Calculated properties

According to PBEsol, Ga2Al2As3P (Pm, no. 6) has a density of 4.210 g/cm³, a mean distance to the nearest neighbour of 2.411 Å, a lattice constant a of 6.520 Å, a lattice constant b of 3.965 Å, a lattice constant c of 6.853 Å and a β of the conventional cell of 90.03 °.
In experiments on SiSeS (phase not stated), the density is 2.63 g/cm³ (orthorhombic, shock-synthesised). According to PBE+D3(BJ), SiSeS (Ima2, no. 46) has a density of 3.011 g/cm³, a mean distance to the nearest neighbour of 2.195 Å, a lattice constant a of 5.669 Å, a lattice constant b of 5.591 Å, a lattice constant c of 9.681 Å and a mean distance from Se to its 2 nearest neighbours of 2.286 Å.
At the PBE level, Ag3HgLi12 (Pm-3m, no. 221) shows a density of 3.727 g/cm³, a mean distance to the nearest neighbour of 2.795 Å, a lattice constant a of 6.469 Å, a mean distance from Hg to its 8 nearest neighbours of 2.813 Å and a mean distance from Ag to its 8 nearest neighbours of 2.797 Å.
At the r²SCAN level, Al5In3Ga2As10 (Pm, no. 6) shows a density of 4.656 g/cm³, a mean distance to the nearest neighbour of 2.476 Å, a lattice constant a of 7.098 Å, a lattice constant b of 4.108 Å, a lattice constant c of 16.90 Å and a β of the conventional cell of 98.02 °.
Experiment gives SnO2 (tetragonal, P42/mnm) a density of 7 g/cm³. At the LDA level, SnO2 (P3221, no. 154) shows a density of 5.688 g/cm³, a mean distance to the nearest neighbour of 1.947 Å, a lattice constant a of 5.013 Å, a lattice constant c of 6.065 Å and a mean distance from Sn to its 4 nearest neighbours of 1.956 Å.
In experiments on MoO3 (Pnma), the density is 4.7 g/cm³ (298 K). At the PBE level, MoO3 (P4/nmm) shows a density of 4.053 g/cm³, a mean distance to the nearest neighbour of 1.806 Å, a lattice constant a of 5.286 Å, a lattice constant c of 4.222 Å and a mean distance from Mo to its 5 nearest neighbours of 1.865 Å.
At the PBE level, Sc2SiGeO7 (Cm, no. 8) shows a density of 3.716 g/cm³, a mean distance to the nearest neighbour of 1.764 Å, a lattice constant a of 6.563 Å, a lattice constant b of 8.690 Å, a lattice constant c of 4.863 Å and a β of the conventional cell of 102.8 °.
According to r²SCAN, Hf3ZrC2Si2 (Pm, no. 6) has a density of 10.29 g/cm³, a mean distance to the nearest neighbour of 2.352 Å, a lattice constant a of 5.011 Å, a lattice constant b of 3.403 Å, a lattice constant c of 6.691 Å and a β of the conventional cell of 90.13 °.